First-principles data

atomic Cl adsorbed on α-quartz SiO2(10-10) with 7.6 vicinal silanols per nm², coverage of 0.76 nm⁻²; r²SCAN+rVV10; shortest bond from adsorbate Cl to surface O 2.41 Å; shortest hydrogen bond (O-H···Cl, from the surface's H to the acceptor) 2.05 Å
adsorbed Cl2 on amorphous InGaZnO4 at an OH coverage of 6.9 groups per nm², coverage 0.86 × 10¹⁴ cm⁻², molecular state; r²SCAN+rVV10 (remark: one small patch, and a learned potential made the glass; the surface is metastable, as it has a lower form); shortest bond from adsorbate Cl to surface O 2.24 Å; shortest hydrogen bond (O-H···Cl, from the surface's H to the acceptor) 2.30 Å; largest change in Cl-Cl bond length on adsorption 0.118 Å